First-principles data

compound	space group	system	method	remark	ionization potential (IP) [eV]	lab value
AgBr3	R-3m	(11-20)-oriented surface, 4.2-Å-thick slab	SCAN	-	6.52	-
Ag2HgSiSeTe3	Cm	(010) surface, 13.1 Å film	hybrid DFT (HSE06)	-	5.87	-
CaPdSeO6	P312	(11-20)-oriented surface, 10.0-Å-thick slab	DFT (PBEsol)	-	6.26	-
YMoN3	Pmc21	(110) surface, 12.1 Å film	HSE12s	-	6.75	-
RbK4F5	-	slab cut parallel to the (110) plane, ~11 Å slab cut parallel to {321} of the cubic parent structure, with Tl occupying the outermost K sites	hybrid DFT (HSE06)	-	6.98	-
Ag2WSe4	-	sheet	N12-SX	-	5.43	-
CaAlAsO	P6_3mc	(11-20)-oriented surface, 9.7-Å-thick slab	hybrid DFT (HSE06)	-	5.09	-
AcAt3	P6_3/m	(0001)-oriented surface, 4.9-Å-thick slab	DFT (PBEsol)	-	6.37	-
ZnTiO3	Cmc2_1	(110)-oriented surface, 11.8-Å-thick slab	r2SCAN+rVV10	-	7.34	-
YInSe3	P2_1/m	(100)-oriented surface, 20.9-Å-thick slab	DFT (PBEsol)	-	5.51	-
LiP	P2_1/c	(010)-oriented surface, 4.9-Å-thick slab	DFT (LDA)	-	4.38	-
ScInN2	P3m1	(11-20)-oriented surface, 5.3-Å-thick slab	hybrid DFT (HSE06)	-	5.01	-
TlNi3O6	C2/m	(010)-oriented surface, 8.4-Å-thick slab	DFT (r2SCAN)	-	5.77	-
NaHgPS4	I-4	(100) surface, 15.9 Å film	HLE17	doubtful: the cells may differ in a second way, such as a distortion that only some of them made, so their differences needn't come from the stated change	7.06	-
Ba2YTaO6	I4/m	(100)-oriented surface, 5.9-Å-thick slab	r2SCAN+D3(BJ)-ATM	-	5.03	-
YLuO3	R3c	(11-20)-oriented surface, 11.4-Å-thick slab	MS-PBEl	-	5.47	-
In2GaP2Sb	I-4m2	(100)-oriented surface, 4.2-Å-thick slab	SCAN+rVV10	-	4.63	-
Sn2Ge2S3Se5	Pm	atomically thin sheet, layer number N = 1	r2SCAN+D3(BJ)	doubtful	6.37	-
Li4BaAs2	R-3m	(10-11)-oriented surface, 11.4-Å-thick slab	mBEEF	-	3.34	-
Cu2ZnO3	Pmmn	(100)-oriented surface, 3.9-Å-thick slab	hybrid DFT (HSE06)	-	5.96	-
NaLaTiO4	P4/nmm	(100)-oriented surface, 5.6-Å-thick slab	HSE12s	-	5.46	-
scheelite RbReO4	-	(001)-oriented surface, 13.0-Å-thick slab	DFT (r2SCAN)	-	7.82	-
AgCuAl2Se4	I-42m	(100)-oriented surface, 5.6-Å-thick slab	DFT (r2SCAN)	-	5.74	-
In4N3As	P3m1	(11-20)-oriented surface, 7.3-Å-thick slab	HISS	-	5.30	-
HfTe	P-6m2	(11-20)-oriented surface, 7.4-Å-thick slab	DFT (r2SCAN)	-	3.67	-
B8 BaO	-	(10-10)-oriented surface, 9.7-Å-thick slab	BLYP	-	0.80	BaO (Fm-3m): ionisation energy = 5 eV (photoemission threshold)
SrGeTeO6	P312	(11-20)-oriented surface, 7.6-Å-thick slab	HSE12s	-	8.15	-
Hf3Ti2Se10	C2/m	atomically thin sheet, layer number N = 1	HSE06+D3	-	5.78	-
GeSi3	I-42d	(110)-oriented surface, d_slab = 15.5 Å, hydrogen termination	hybrid DFT (HSE06)	-	4.88	-
AlCl3	R-3	sheet, 2 layers	r2SCAN+rVV10	-	8.27	-
Li3SbNi2O6	C2/m	(010) surface, 4.5 Å film	hybrid DFT (HSE06)	-	6.02	-
Mg3ZnO4	Imm2	(100)-oriented surface, 8.7-Å-thick slab	mBEEF	-	5.48	-